{"formula": "clean Au(111) surface", "case": "C atom (in C2H6N; bonded to 3 H and N; one of 2 alike) of the adsorbed product of the step SiMe3(NMe2) → SiMe3* + NMe2*, areal coverage of 0.86 per square nanometer", "xc": "r2SCAN on r2SCAN+rVV10 geometries", "remark": "the real surface's full reconstruction is left out; the product may have lower forms", "ground-state Bader charge of C [e]": 0.37, "final-state Bader charge of C, including the core-hole charge [e]": -0.75, "increase in the adsorbate's Bader electron population with the core hole (an overestimate of the charge transfer)": 0.55}
{"formula": "AlN(10-10) (clean surface)", "case": "C atom (bonded to 3 H and C; one of 2 alike) of intact adsorbed Ru(EtCp)2, areal coverage of 0.59 per square nanometer", "xc": "r2SCAN on r2SCAN+rVV10 geometries", "remark": "partly dissociated, with a bond stretched by over 18%", "ground-state Bader charge of C [e]": 0.00, "final-state Bader charge of C, including the core-hole charge [e]": -1.11, "increase in the adsorbate's Bader electron population with the core hole (an overestimate of the charge transfer)": 0.18, "range of initial-state C 1s core-level shifts among like atoms (max − min) [eV]": 0.24}
{"formula": "hydroxylated wurtzite ZnO(0001) with a bridging OH density of 5.6 × 10¹⁴ cm⁻²", "case": "C atom (in C10H14InO4; bonded to O and 2 C; one of 4 alike) of the adsorbed product of the step O-H* + In(acac)3 → O-In(acac)2* + Hacac, areal coverage of 0.92 per square nanometer", "xc": "r2SCAN on r2SCAN+rVV10 geometries", "remark": "the slab has an unscreened polarization field; the product may have lower forms; less sure, as electrons probably drifted into a level that the hole pulls down", "final-state Bader charge of C, including the core-hole charge [e]": -0.36, "increase in the adsorbate's Bader electron population with the core hole (an overestimate of the charge transfer)": 0.25}
{"formula": "hydroxylated α-Al2O3 (0001) facet with bridge-bonded OH at a surface concentration of 15.3/nm²", "case": "C atom (bonded to 2 H, O and C; one of 5 alike) of intact adsorbed Ta(OEt)5, areal coverage of 0.73 per square nanometer", "xc": "r2SCAN on r2SCAN+rVV10 geometries", "ground-state Bader charge of C [e]": 0.56, "final-state Bader charge of C, including the core-hole charge [e]": -0.57, "increase in the adsorbate's Bader electron population with the core hole (an overestimate of the charge transfer)": 0.09, "range of initial-state C 1s core-level shifts among like atoms (max − min) [eV]": 0.43}
{"formula": "hydroxylated β-Ga2O3(010), with 5.8 terminal OH and 5.8 bridging OH per nm²", "case": "C atom (in C9H17N2Zr; bonded to H, 2 C and Zr; one of 5 alike) of the adsorbed product of the step O-H* + ZrCp(NMe2)3 → O-Zr(C5H5)(NMe2)2* + HNMe2, coverage 0.73 per nm²", "xc": "r2SCAN on r2SCAN+rVV10 geometries", "remark": "the product may have lower forms", "ground-state Bader charge of C [e]": -0.24, "final-state Bader charge of C, including the core-hole charge [e]": -1.29, "increase in the adsorbate's Bader electron population with the core hole (an overestimate of the charge transfer)": 0.15, "range of initial-state C 1s core-level shifts among like atoms (max − min) [eV]": 0.09}
{"formula": "clean W(110) surface", "case": "C atom (bonded to H, 2 C and Ru, and to W of the surface; one of 2 alike) of intact adsorbed RuCp2, areal coverage of 0.88 per square nanometer", "xc": "r2SCAN on r2SCAN+rVV10 geometries", "remark": "partly dissociated, with a bond stretched by over 18%", "ground-state Bader charge of C [e]": -0.31, "final-state Bader charge of C, including the core-hole charge [e]": -1.08, "increase in the adsorbate's Bader electron population with the core hole (an overestimate of the charge transfer)": 0.89, "range of initial-state C 1s core-level shifts among like atoms (max − min) [eV]": 0.07}
{"formula": "α-cristobalite SiO2(101) surface with 4.9 single silanol groups per nm²", "case": "C atom (bonded to 3 H and C; one of 6 alike) of intact adsorbed La(iPrCp)3, areal coverage of 0.61 per square nanometer", "xc": "r2SCAN on r2SCAN+rVV10 geometries", "ground-state Bader charge of C [e]": 0.10}
{"formula": "GaN(10-10) (clean surface)", "case": "C atom (bonded to 3 H and Si; one of 3 alike) of intact adsorbed SiMe3(NMe2), areal coverage of 1.01 per square nanometer", "xc": "r2SCAN on r2SCAN+rVV10 geometries", "remark": "at best metastable, as a reacted form is lower", "ground-state Bader charge of C [e]": -0.82, "final-state Bader charge of C, including the core-hole charge [e]": -1.43, "increase in the adsorbate's Bader electron population with the core hole (an overestimate of the charge transfer)": 0.13, "range of initial-state C 1s core-level shifts among like atoms (max − min) [eV]": 0.36}